Computed values

a mean-field microkinetic model on rev-vdW-DF2 (worse than guessing on published processes) run on thermal ALD of Rh on Rh(111) from Rh(MeCp)(chd), then HI, then H2, doses: 10 Pa for 2 s then 100 Pa for 10 s then 100 Pa for 10 s, with 5 s purges, chd: 1,3-cyclohexadiene (remark: this model missed its lab check; the model has no sink for the precursor's carbon, so any that stays limits growth; by-products leave only because the model's crowding weakens their binding; self-limited growth) finished: net Rh growth per cycle (400 °C) = 1.7 atoms/nm²